Calculated properties

## the gas-phase dissociation Ru(CO)2 → Ru(CO) + CO
PBE0-D3(BJ)//ωB97X-D3(BJ) results
remark: not checked against measurements
0 K bond dissociation energy: 1.85 eV

## Ge(100)-(2×1) surface made up of H–Ge–Ge–OH dimers with all OH groups on one side of the row, band of the N-C stretch of CH3 bonded to N (mixed with the C-C stretch of CH3 bonded to C; skeletal bend at Hf bonded to three N and O; the lower in wavenumber of 2 such; one mode per cell) at the reacting site after the step O-H* + Hf(NEtMe)4 → O-Hf(NEtMe)3* + HNEtMe, computational cell 1.3 nm² in area
PBEsol results
remark: not checked against measurements; the product may have lower forms
IR intensity per cell with the field normal to the surface: 1.5 km/mol

## gaseous GeH3(OH)⁻, doublet, anion of: hydroxygermane
ωB97X-D3(BJ) results
remark: the ion is at best metastable
shortest centre–ligand Ge–H bond distance: 1.573 Å
longest centre–ligand distance r_max(Ge–H): 1.655 Å
r(Ge-O): 1.958 Å
smallest angle subtended at germanium by two bonded hydrogen atoms: 97 °
largest H–Ge–H bond angle: 104 °
smallest angle between Ge–H and Ge–O bonds at the same Ge atom: 94 °

## Cu2HfIn in Fm-3m, averaged over orientations, single crystal with fully diffuse surfaces
r2SCAN with spin–orbit coupling + a Boltzmann size-effect model results
remark: not checked against measurements; its bulk resistivity comes from a calculation that missed its lab check
resistivity at 295 K for a film thickness of 5 nm: 25.3 μΩ cm
resistivity at 295 K for a film thickness of 10 nm: 19.2 μΩ cm
resistivity at 295 K for a film thickness of 20 nm: 16.0 μΩ cm
resistivity at 295 K for a film thickness of 50 nm: 14.1 μΩ cm

## amorphous In-Ga-Zn oxide (In:Ga:Zn = 5:1:3), O atom (bonded to 3 In and 1 Zn at 1.95 to 2.31 Å), defect-free, quenched sample 2
HSE06 on r2SCAN geometries results
remark: such values missed their lab check; a learned potential made the glass
¹⁷O quadrupole coupling constant (C_Q): 1.83 MHz

## conversion of adsorbed RuOF4 and adsorbed aluminum into adsorbed RuOF3 and adsorbed AlF on Ru(0001)
harmonic transition-state theory on r2SCAN+rVV10//rev-vdW-DF2 results
remark: the same calculation in rev-vdW-DF2 missed its lab check on barriers; further bonds break past the saddle
common logarithm of the rate constant of the back reaction in s⁻¹ per site, at 300 °C and unit coverages: -6.2

## bare Si0.5Ge0.5(100) slab with surface dimers buckled in a p(2 × 2) pattern, C atom (bonded to 2 O and C) of intact adsorbed acetic acid, at a coverage of 0.82/nm²
r2SCAN ΔSCF on r2SCAN+rVV10 geometries results
remark: one random arrangement of the alloy; less sure, as electrons probably drifted into a level that the hole pulls down
C 1s core ionization energy (relative to the vacuum level of the surface with no adsorbate, calibrated using one experimental peak): 293.50 eV

## a-InGaZnO4 (low density, 5.53 g/cc), In atom (bonded to 6 O; 3.18 Å from the defect) at an O vacancy holding two H (charge 0; as two H on metals; the missing O was bonded to 2 In and 1 Zn; nearest metals In at 2.0 Å, Zn at 2.1 Å, In at 2.1 Å, Zn at 3.6 Å and Zn at 3.6 Å)
HSE06 on r2SCAN geometries results
remark: such values missed their lab check, which had only other elements; a learned potential made the glass
¹¹⁵In NMR quadrupolar coupling parameter C_Q: -170 MHz

## single interstitial Cu atom in a-SiOCN:H with 11% H, Fermi level in the centre of the gap
r2SCAN results
remark: not checked against measurements; the glass is a bond-switching model
minimum-energy charge state q: 0.00 e

## diamond cubic Si, Sb_Si-N_i complex, μ_tot(q = +1) = 1 μB, μ_tot(q = 0) = 0 μB
r2SCAN + one-dimensional multiphonon theory with HSE06 coupling results
remark: the carrier changes its orbital on the way; from an extrapolated curve; such values missed their lab check badly, and real capture can be far faster
direct NMP hole capture cross section, 300 K, charge state 0: 4e-16 cm²

## free pair of neutral chromium and krypton atoms, lowest electronic state found, relative to the separated-atom limit
scalar-relativistic MP2 results
remark: not checked against measurements
pair potential V(r) at r = 1.8 Å: 5.564 eV
pair potential V(r) at r = 2 Å: 2.543 eV
pair potential V(r) at r = 2.2 Å: 1.190 eV
pair potential V(r) at r = 2.4 Å: 0.587 eV
pair potential V(r) at r = 2.6 Å: 0.310 eV
pair potential V(r) at r = 2.8 Å: 0.172 eV

## surface-bound AlH(CH3)Cl on aluminum-terminated RuAl(100)
rev-vdW-DF2 results
Al-Cl bond length of the adsorbed species: 2.31 Å
Al-H bond length of the adsorbed species: 1.76 Å

## non-crystalline Ga2O3, Ga atom (with a share of the trapped electrons; neighbours O at 1.95, 1.95, 2.04 and 2.05 Å; nearest metal Ga at 2.42 Å; 2.61 Å from the defect) at interstitial H (charge -1; as a hydroxyl; nearest metals Ga at 2.6 Å, Ga at 2.6 Å, Ga at 2.8 Å, Ga at 2.9 Å and Ga at 3.1 Å)
LAK on r2SCAN geometries results
remark: such values missed their lab check; a learned potential made the glass; metals trap two of the electrons, and in HSE06 such forms are almost never as stable as charge +1; includes a lasting rearrangement of the glass; the sign means little, as η is near 1
⁷¹Ga NMR quadrupolar coupling parameter C_Q: -22.4 MHz
quadrupolar asymmetry parameter η_Q: 0.95

## cleavage of the Ge-H bond in GeH2(GeH3)-H (Ge cluster model) by aqueous HF2⁻, reactants plus 3 explicit H2O, etchant conc. 1 M, direct non-adduct route
ωB97M-V/SMD//B3LYP-D4 results
remark: this method missed its lab check; ωB97M-V's barriers for Ge and SiGe are far above those from measured etch rates
gas-phase electronic component of the free-energy barrier at 25 °C: 62.7 kJ mol⁻¹
continuum solvation contribution to ΔG‡ at 25 °C: 21.4 kJ mol⁻¹
ZPE contribution to ΔG‡ at 25 °C: 1.3 kJ mol⁻¹
finite-temperature enthalpy correction to the Gibbs free energy barrier (without ZPVE) at 25 °C: 2.3 kJ mol⁻¹
−TΔ‡S (25 °C): 44.7 kJ mol⁻¹

## the aqueous cleavage of the Si-O bond of SiH2(OSiH3)-OSiH3 (a cluster model of hydrogen silsesquioxane) by HF with H3O⁺, 3 further explicit waters, etchant at 1 mol/L, its parts already together, associative path
r2SCAN-D4/SMD//B3LYP-D4 results
remark: this method missed its lab check; in ωB97M-V/SMD it lies below a neighboring minimum, so is no barrier from that side
free energy of the second transition state (2 hydrogen transfers) with respect to the isolated reactants at 25 °C: 52.4 kJ mol⁻¹

## beta-Si3N4 in P63/m, interstitial Si, charge -1, spin 1/2, about Cs symmetry, nucleus: N with 3 Si at 1.74 to 1.76 Å, 2.89 Å from the atom with the most spin
HSE06 results
¹⁴N isotropic hyperfine coupling constant: -1.11 MHz
b(¹⁴N) in A∥ = a + 2b: -0.17 MHz
¹⁴N quadrupole coupling constant e²qQ/h: -2.73 MHz
electric field gradient asymmetry parameter: 0.01
spin-up minus spin-down electron count in the atom's Voronoi cell: -0.003 electrons
net p-electron spin within the atom's projector augmented-wave sphere: -0.003 electrons